Simulation summary

[PBE0-D3(BJ)/SMD//B3LYP-D4] the aqueous cleavage of the Si-N bond of Si(NH2)3-NH2 (a cluster model of silicon nitride) by OH⁻, 1 further explicit water, etchant at 1 mol/L, associative path (remark: this method missed its lab check; a structure keeps a stray imaginary mode; with so few waters the separated reactants lie too high, so the etchant seems too reactive): free energy of the pre-reaction complex with respect to the isolated reactants at 25 °C = 20.4 kJ mol⁻¹